LuS (P63/mmc) was studied in r2SCAN meta-GGA, where its ρ$_{calc}$ equals 8.789 g/cm3, its mean nearest-neighbor separation equals 2.663 Å, its unit-cell edge length a equals 3.734 Å, its c-axis lattice parameter equals 12.96 Å and its mean distance between the sulfur site and the 6 closest atoms equals 2.698 Å.
GaGeTe$_3$ (P2$_1$/m) was studied in DFT (PBEsol), where its ρ$_{calc}$ equals 6.176 g/cm3, its mean nearest-neighbor separation equals 2.694 Å, its unit-cell edge length a equals 5.660 Å, its lattice parameter b equals 4.030 Å, its c-axis lattice parameter equals 12.39 Å and its lattice parameter β (conventional cell) equals 92.17 degrees.